According to optB86b-vdW, TiSiO4 (010) (Pmn2_1) (9.0 Å thick layer) has an ionization potential of 7.76 eV.

According to PBEsol+D3(BJ), a two-dimensional (2D) nanosheet of BiSb3Se2Te4 (Cm) (layer count 1) has an ionization potential of 5.11 eV.

In the lab, PbTe (Fm-3m) shows an ionisation energy of 5 eV (photoemission threshold). According to optB88-vdW, rock salt PbTe (001) (9.7 Å thick layer) has an ionization potential of 4.83 eV.

According to RPBE, MgZnO2 (11-20) (R3m) (9.7 Å thick layer) has an ionization potential of 5.37 eV.

According to TPSS, a two-dimensional (2D) nanosheet of MoS2 has an ionization potential of 5.97 eV.

According to LDA, HfGeO4 (100) (Cmmm) (9.7 Å thick layer) has an ionization potential of 7.96 eV.

According to r2SCAN, Sn4GeS3Te2 (010) (R3m) (4.2 Å thick layer) has an ionization potential of 4.95 eV.

At the PBEsol level, a two-dimensional (2D) nanosheet of PtS2 (P-3m1) (number of layers: 4) shows an ionization potential of 5.39 eV.